DFT results

Calculations on As3Be6P (Ia-3) with DFT (r2SCAN) yield a calculated energy band gap of 0.98 eV.